Relaxed structures from a DFT study of C on As's site at the Al core of the 90° Shockley partial in AlAs (F-43m)

They can include metastable forms and reference structures, such as a clean host or a free molecule. Learned potentials proposed many of the starting structures, and made any amorphous part.

The defect in the dipole's cell (Al288As287C, charge +2, net moment 1 μB), relaxed in r2SCAN:
576
Lattice="19.6482 -19.728 0.0167 22.0094 19.728 -0.0284 0 0 16.0645" pbc="T T T"
As 20.447 -16.852 0.017
Al 22.744 -16.019 0.024
As 15.683 -13.559 0.014
As 22.637 -13.56 0.013
Al 18.008 -12.732 0.014
Al 24.922 -12.696 0.006
As 10.987 -10.274 0.025
As 17.977 -10.264 0.006
Al 20.302 -9.45 0.004
Al 29.542 -6.221 0.018
Al 8.616 -6.131 0.021
As 29.606 -3.753 0.013
As 8.535 -3.661 0.025
Al 3.818 -2.869 0.019
Al 1.117 0.42 0.023
As 35.478 2.83 0.011
As 7.646 2.882 -0.003
Al 37.806 3.706 -0.01
As 16.694 6.12 -0.007
As 30.646 6.111 0.038
As 23.623 6.171 -0.007
Al 18.998 6.955 -0.009
Al 25.956 6.985 0.002
Al 32.985 6.962 0.006
As 12.161 9.421 -0.011
As 19.044 9.417 0.001
As 25.997 9.451 0
Al 14.46 10.222 0.023
Al 21.347 10.263 -0.006
Al 28.325 10.275 0.014
As 21.319 12.728 -0.008
As 28.305 12.747 -0.001
Al 16.724 13.482 -0.005
Al 23.627 13.559 -0.01
As 23.518 16.021 -0.019
Al 18.889 16.829 -0.021
As 3.464 -0.418 0.09
Al 8.022 0.429 0.071
Al 30.628 3.628 0.097
As 14.432 12.666 0.071
Al 31.923 -3.022 0.228
As 32.479 -0.613 0.743
Al 13.463 3.663 1.64
As 34.781 -0.619 1.75
Al 11.053 0.655 1.834
As 12.241 -3.606 1.886
Al 14.642 -2.79 1.925
As 28.844 -0.478 1.936
As 15.044 -0.306 1.907
Al 24.361 0.428 1.925
As 17.647 2.901 1.92
As 11.056 3.038 1.922
As 16.988 -16.844 2.018
Al 19.301 -16.012 2.026
As 19.177 -13.554 2.02
As 26.071 -13.521 1.997
Al 14.479 -12.768 2.023
Al 21.488 -12.735 2.02
As 14.475 -10.282 2.016
As 21.453 -10.275 2.011
As 28.339 -10.269 1.996
Al 30.658 -9.527 2.006
Al 9.822 -9.419 2.037
Al 16.811 -9.448 2.016
Al 23.759 -9.447 2.011
As 30.646 -7.094 2.013
As 16.854 -6.971 2.012
As 23.789 -6.99 2.003
As 9.834 -6.922 2.027
Al 19.196 -6.162 2.006
Al 26.099 -6.184 2.003
Al 12.184 -6.099 1.964
As 5.04 -3.671 2.034
As 19.327 -3.697 2.002
As 26.194 -3.722 1.993
Al 35.153 -3.051 2.016
Al 21.671 -2.863 1.993
Al 28.503 -2.938 2.011
As 22.006 -0.412 1.97
Al 39.334 0.432 1.976
Al 17.441 0.457 1.975
As 4.244 2.872 2.012
As 24.672 2.876 1.982
Al 34.198 3.581 2.022
Al 19.988 3.706 1.961
Al 27.045 3.677 1.998
Al 6.499 3.765 1.981
As 13.312 6.118 1.954
As 27.13 6.145 2.006
As 34.148 6.078 2.005
As 20.152 6.158 1.996
Al 8.713 7.025 1.954
Al 15.587 6.981 1.987
Al 22.467 6.994 1.998
Al 29.478 6.953 2.05
As 15.607 9.423 2.024
As 29.508 9.44 2.023
As 22.512 9.456 2.002
Al 17.904 10.245 2.007
Al 24.831 10.284 2.005
As 17.869 12.7 2.012
As 24.811 12.752 2.001
Al 20.158 13.544 2
Al 27.132 13.587 2.008
As 20.044 16.004 1.988
Al 22.331 16.848 1.988
As 22.012 19.305 1.998
Al 32.936 -6.309 2.12
Al 7.362 -2.802 2.064
Al 4.669 0.431 2.068
As 7.077 -0.342 2.193
As 31.761 2.78 2.153
As 32.893 -3.873 2.264
Al 31.076 0.409 2.473
As 11.822 -0.453 3.84
As 38.126 -0.424 3.925
Al 27.695 0.411 3.892
Al 35.744 0.415 3.888
As 14.307 2.926 3.882
As 20.458 -16.85 4.033
Al 22.757 -16.021 4.04
As 15.68 -13.567 4.027
As 22.637 -13.567 4.029
Al 18.007 -12.738 4.027
Al 24.932 -12.738 4.022
As 10.989 -10.283 4.038
As 17.979 -10.272 4.02
As 24.887 -10.289 4.017
Al 20.303 -9.455 4.019
Al 27.189 -9.492 4.008
Al 13.316 -9.417 4.018
As 27.186 -7.054 4.012
As 20.342 -6.993 4.01
As 13.338 -6.921 3.999
Al 29.504 -6.345 4.02
Al 22.66 -6.164 4.01
Al 15.685 -6.101 4
Al 8.674 -6.043 4.041
As 29.492 -3.925 4.004
As 36.289 -3.776 4.046
As 22.783 -3.704 4
As 15.772 -3.607 3.981
As 8.696 -3.519 4.05
Al 3.802 -2.873 4.033
Al 18.172 -2.852 3.995
Al 25.103 -2.88 3.998
Al 11.157 -2.844 3.958
As 3.489 -0.416 4.042
As 18.497 -0.403 4.006
As 25.389 -0.424 3.966
Al 1.151 0.425 4.012
Al 20.869 0.43 3.983
Al 14.091 0.501 4.006
As 28.201 2.835 4.028
As 21.144 2.88 3.972
As 35.457 2.858 4.01
As 7.607 3.021 4.002
Al 16.621 3.697 3.984
Al 23.495 3.707 3.982
Al 37.802 3.699 3.992
Al 9.892 3.846 3.973
As 16.713 6.153 4.002
As 23.628 6.17 4.001
As 9.864 6.267 3.964
Al 12.186 6.971 3.959
Al 19.016 6.977 4.004
Al 25.963 6.993 4.009
Al 32.987 6.951 4.021
As 12.166 9.415 3.994
As 19.052 9.431 4.012
As 26.012 9.466 4.01
Al 14.468 10.205 4.038
Al 21.354 10.27 4.011
Al 28.344 10.305 4.022
As 21.319 12.73 4.008
As 28.352 12.795 4.012
Al 16.725 13.495 4.028
Al 23.625 13.558 4.007
As 23.508 16.019 3.998
Al 18.886 16.849 3.986
Al 30.615 3.622 4.149
As 30.642 6.104 4.082
As 14.451 12.639 4.086
Al 31.702 -3.047 4.266
Al 8.047 0.625 4.306
As 31.184 -0.628 4.801
Al 10.362 0.643 5.454
As 28.87 -0.626 5.774
As 34.81 -0.483 5.927
Al 39.314 0.422 5.942
Al 13.26 3.772 5.927
As 16.97 -16.852 6.03
Al 19.291 -16.022 6.04
As 19.17 -13.561 6.038
As 26.075 -13.521 6.044
Al 14.514 -12.728 6.035
Al 21.484 -12.743 6.037
As 14.491 -10.255 6.023
As 21.446 -10.283 6.03
As 28.345 -10.267 6.019
Al 23.753 -9.459 6.024
Al 30.664 -9.523 6.026
Al 9.823 -9.423 6.046
Al 16.821 -9.429 6.02
As 30.65 -7.082 6.043
As 16.856 -6.955 6.001
As 23.775 -7.005 6.021
As 9.837 -6.926 6.045
Al 19.198 -6.157 6.012
Al 26.086 -6.216 6.022
Al 12.184 -6.096 6.03
As 26.155 -3.764 6.016
As 5.013 -3.703 6.034
As 19.324 -3.695 5.996
As 12.245 -3.602 6.038
Al 28.468 -3.047 6.002
Al 21.668 -2.861 6.003
Al 35.129 -2.948 6.035
Al 7.323 -2.826 6.047
Al 14.65 -2.818 6.039
As 21.993 -0.41 5.989
Al 17.388 0.433 6.038
Al 24.326 0.441 5.983
As 4.247 2.879 6.036
As 17.721 2.872 6.005
As 24.646 2.888 6
As 10.987 2.965 5.951
Al 20.045 3.702 6.002
Al 27.01 3.699 6.008
Al 6.514 3.764 6.038
As 13.296 6.202 5.992
As 20.161 6.159 6.012
As 27.119 6.162 6.023
As 34.196 6.157 6.028
Al 8.72 7.024 5.991
Al 15.603 6.983 6.014
Al 22.476 6.991 6.011
As 15.613 9.425 6.046
As 22.514 9.452 6.017
As 29.503 9.455 6.037
Al 17.912 10.242 6.022
Al 24.832 10.274 6.019
As 17.881 12.691 6.025
As 24.802 12.738 6.014
Al 20.163 13.554 6.014
Al 27.12 13.565 6.016
As 20.046 16.018 5.998
Al 22.335 16.858 6.004
As 22.026 19.318 5.985
Al 32.947 -6.303 6.105
As 14.989 -0.359 6.108
Al 4.514 0.422 6.095
Al 34.275 3.692 6.053
Al 29.464 6.974 6.064
As 32.911 -3.862 6.193
As 6.808 -0.413 6.16
As 31.94 2.831 6.173
Al 32.594 0.451 6.486
As 10.345 -0.394 7.752
As 25.539 -0.415 7.934
Al 27.929 0.418 7.905
Al 35.968 0.395 7.889
As 20.457 -16.849 8.05
As 15.683 -13.558 8.047
As 22.643 -13.56 8.047
Al 18.008 -12.727 8.045
Al 24.93 -12.7 8.041
As 17.973 -10.257 8.036
As 24.905 -10.252 8.034
Al 27.215 -9.454 8.029
Al 13.321 -9.442 8.037
Al 20.301 -9.448 8.035
As 13.365 -6.964 8.017
As 20.335 -6.982 8.026
As 27.233 -7.002 8.032
Al 15.712 -6.151 8.024
Al 22.658 -6.158 8.026
Al 29.548 -6.234 8.05
As 29.609 -3.763 8.045
As 36.283 -3.796 8.023
As 15.839 -3.685 8.012
As 22.783 -3.692 8.016
Al 18.207 -2.873 8.015
Al 25.11 -2.863 8.014
Al 10.858 -2.821 7.964
As 18.562 -0.429 7.995
As 38.277 -0.433 7.982
Al 20.889 0.43 7.995
As 35.479 2.83 8.043
As 7.651 2.889 8.033
As 21.177 2.878 8.014
As 28.223 2.858 7.998
As 14.342 3.048 8.016
Al 23.511 3.716 8.016
Al 37.806 3.707 8.023
Al 9.888 3.799 7.964
Al 16.67 3.756 8.019
As 9.863 6.228 7.994
As 16.739 6.194 8.03
As 23.626 6.173 8.025
Al 12.168 6.995 8.01
Al 19.043 7 8.025
Al 25.958 6.987 8.034
Al 32.984 6.961 8.038
As 12.163 9.426 8.02
As 19.063 9.451 8.034
As 25.997 9.452 8.032
Al 21.365 10.282 8.026
Al 28.325 10.274 8.046
As 21.326 12.742 8.024
As 28.303 12.745 8.032
Al 16.725 13.485 8.027
Al 23.633 13.566 8.023
As 23.521 16.027 8.014
Al 18.89 16.83 8.011
Al 22.757 -16.019 8.059
As 10.986 -10.276 8.058
Al 8.614 -6.134 8.055
As 8.532 -3.665 8.061
Al 3.82 -2.864 8.054
As 3.466 -0.414 8.127
Al 1.12 0.422 8.058
Al 7.987 0.432 8.126
Al 30.623 3.628 8.128
As 30.643 6.111 8.07
Al 14.465 10.221 8.056
As 14.434 12.666 8.103
Al 14.071 0.655 8.167
Al 31.924 -3.024 8.26
As 32.478 -0.615 8.775
Al 11.534 0.652 9.597
As 34.781 -0.62 9.783
As 12.252 -3.597 9.915
As 16.99 -16.842 10.05
As 26.078 -13.523 10.036
As 21.453 -10.274 10.041
As 28.345 -10.275 10.035
Al 16.809 -9.444 10.05
Al 23.76 -9.447 10.042
As 30.65 -7.104 10.05
As 16.85 -6.967 10.049
As 23.788 -6.989 10.033
Al 19.194 -6.162 10.038
Al 26.099 -6.184 10.034
Al 12.185 -6.09 9.996
As 19.325 -3.698 10.034
As 26.192 -3.721 10.023
Al 35.153 -3.052 10.049
Al 21.669 -2.859 10.024
Al 28.502 -2.94 10.04
Al 14.676 -2.838 10.003
As 28.841 -0.479 9.965
As 15.192 -0.412 10.041
As 22.015 -0.409 9.994
Al 17.512 0.434 10.009
Al 24.367 0.431 9.953
Al 39.336 0.433 10.009
As 17.742 2.88 10.026
As 24.668 2.88 10.022
As 10.979 2.986 9.99
Al 20.057 3.712 10.028
Al 27.043 3.679 10.032
Al 6.518 3.763 10.03
As 27.13 6.147 10.039
As 34.147 6.079 10.037
As 13.302 6.247 10.041
As 20.168 6.167 10.034
Al 8.721 7.019 10.006
Al 15.615 6.997 10.048
Al 22.48 7.001 10.035
As 22.52 9.463 10.036
Al 17.912 10.258 10.043
Al 24.837 10.288 10.039
As 17.872 12.71 10.046
As 24.814 12.755 10.035
Al 20.162 13.55 10.034
Al 27.134 13.59 10.041
As 20.046 16.009 10.021
Al 22.333 16.851 10.021
As 22.014 19.308 10.032
Al 19.303 -16.011 10.056
As 19.178 -13.552 10.051
Al 14.478 -12.767 10.056
Al 21.49 -12.734 10.052
As 14.475 -10.281 10.051
Al 30.666 -9.54 10.053
Al 9.823 -9.416 10.07
As 9.838 -6.919 10.06
As 5.043 -3.669 10.067
Al 7.365 -2.795 10.103
Al 4.672 0.43 10.111
As 4.259 2.873 10.051
Al 34.197 3.581 10.053
Al 13.253 3.829 10.079
Al 29.478 6.954 10.083
As 15.616 9.436 10.06
As 29.509 9.441 10.056
Al 32.937 -6.311 10.153
As 31.758 2.78 10.184
As 32.893 -3.875 10.297
As 7.072 -0.34 10.251
Al 31.073 0.409 10.504
As 11.844 -0.408 11.809
Al 27.694 0.412 11.923
Al 35.744 0.415 11.92
As 24.887 -10.288 12.049
Al 20.303 -9.455 12.05
Al 27.19 -9.492 12.043
As 27.186 -7.054 12.043
As 20.341 -6.992 12.042
As 13.338 -6.915 12.034
Al 22.659 -6.162 12.04
As 29.491 -3.924 12.034
As 22.783 -3.702 12.031
Al 18.186 -2.857 12.039
Al 25.103 -2.878 12.028
Al 11.184 -2.793 11.979
As 18.566 -0.414 12.041
As 25.388 -0.421 11.999
As 38.126 -0.424 11.956
Al 1.153 0.426 12.048
Al 20.913 0.431 12.024
Al 14.121 0.482 12.036
As 35.456 2.858 12.041
Al 16.621 3.696 12.04
Al 23.503 3.711 12.035
Al 37.802 3.699 12.022
As 9.872 6.245 12.011
As 23.633 6.173 12.04
Al 19.019 6.979 12.041
Al 25.966 6.996 12.044
As 19.055 9.433 12.046
As 26.016 9.47 12.045
Al 21.356 10.271 12.044
As 21.32 12.731 12.041
As 28.359 12.801 12.044
Al 23.626 13.559 12.04
As 23.51 16.019 12.03
Al 18.886 16.85 12.019
As 20.459 -16.85 12.064
Al 22.758 -16.022 12.072
As 15.68 -13.567 12.058
As 22.637 -13.567 12.061
Al 18.007 -12.737 12.057
Al 24.932 -12.737 12.056
As 10.989 -10.281 12.071
As 17.979 -10.272 12.052
Al 13.315 -9.412 12.052
Al 29.503 -6.344 12.052
Al 15.691 -6.113 12.055
Al 8.682 -6.031 12.072
As 36.289 -3.775 12.079
As 15.788 -3.627 12.063
As 8.716 -3.508 12.079
Al 3.804 -2.873 12.065
As 3.49 -0.416 12.083
As 28.201 2.836 12.06
As 14.31 2.921 12.105
As 21.156 2.883 12.052
As 7.618 3.019 12.065
Al 9.915 3.816 12.063
As 30.642 6.106 12.114
As 16.718 6.153 12.054
Al 12.184 6.979 12.08
Al 32.987 6.953 12.053
As 12.164 9.421 12.063
Al 14.468 10.208 12.077
Al 28.348 10.31 12.056
As 14.451 12.642 12.12
Al 16.725 13.496 12.063
Al 30.615 3.622 12.181
Al 31.701 -3.047 12.298
Al 8.076 0.623 12.354
As 31.183 -0.627 12.831
Al 10.41 0.695 13.459
As 28.87 -0.624 13.805
As 16.863 -6.966 14.048
Al 19.203 -6.16 14.049
As 26.155 -3.762 14.046
As 19.334 -3.698 14.039
Al 28.466 -3.045 14.032
Al 21.676 -2.863 14.04
As 34.81 -0.483 13.959
As 22.006 -0.414 14.04
Al 24.335 0.44 14.025
Al 39.312 0.421 13.974
Al 17.451 0.452 14.039
As 24.656 2.887 14.044
As 11.097 2.977 14.028
Al 27.016 3.7 14.045
As 20.154 6.156 14.049
Al 8.72 7.018 14.029
Al 22.47 6.988 14.048
As 24.802 12.737 14.047
Al 20.161 13.551 14.047
Al 27.121 13.565 14.047
As 20.045 16.016 14.031
Al 22.334 16.856 14.036
As 22.022 19.317 14.016
As 16.968 -16.852 14.061
Al 19.289 -16.023 14.069
As 19.168 -13.563 14.068
As 26.072 -13.52 14.08
Al 14.514 -12.728 14.067
Al 21.482 -12.743 14.068
As 14.492 -10.255 14.055
As 21.444 -10.283 14.061
As 28.342 -10.27 14.053
Al 23.751 -9.457 14.054
Al 30.655 -9.507 14.075
Al 9.826 -9.417 14.078
Al 16.824 -9.436 14.058
As 30.645 -7.07 14.081
As 23.774 -7.003 14.051
As 9.842 -6.918 14.076
Al 32.945 -6.3 14.139
Al 26.084 -6.214 14.052
Al 12.187 -6.077 14.061
As 5.017 -3.704 14.065
As 12.246 -3.574 14.073
Al 35.129 -2.947 14.068
Al 7.329 -2.831 14.071
Al 14.651 -2.793 14.105
As 15.057 -0.317 14.131
Al 4.527 0.42 14.132
As 4.239 2.875 14.072
As 17.65 2.896 14.102
Al 19.994 3.703 14.065
Al 34.276 3.692 14.085
Al 6.501 3.764 14.077
As 13.317 6.106 14.07
As 27.122 6.164 14.058
As 34.196 6.157 14.06
Al 15.584 6.982 14.069
Al 29.467 6.977 14.098
As 15.61 9.423 14.081
As 22.511 9.448 14.051
As 29.506 9.459 14.07
Al 17.909 10.236 14.057
Al 24.83 10.273 14.052
As 17.88 12.686 14.059
As 32.91 -3.86 14.225
As 6.825 -0.42 14.193
As 31.941 2.831 14.204
Al 13.457 3.641 14.347
Al 32.594 0.452 14.518
As 10.455 -0.364 15.812
Al 27.932 0.417 15.94
Al 35.968 0.396 15.921
As 13.364 -6.959 16.047
Al 25.114 -2.865 16.048
Al 10.86 -2.816 16.011
As 18.548 -0.419 16.045
As 25.544 -0.418 15.974
As 38.276 -0.434 16.013
Al 20.88 0.426 16.038
Al 14.511 1.104 16.036
As 21.164 2.874 16.048
As 28.23 2.857 16.032
C 14.377 3.031 16.032
Al 16.286 3.675 16.04
Al 23.502 3.714 16.05
Al 9.881 3.786 15.974
As 9.871 6.222 16.025
Al 12.188 6.987 16.038
As 24.899 -10.249 16.065
Al 13.322 -9.439 16.068
Al 27.208 -9.45 16.058
As 20.34 -6.986 16.062
As 27.23 -6.998 16.062
Al 22.661 -6.161 16.06
Al 15.711 -6.149 16.06
As 36.282 -3.797 16.056
As 15.847 -3.678 16.052
As 22.789 -3.696 16.052
Al 18.215 -2.863 16.05
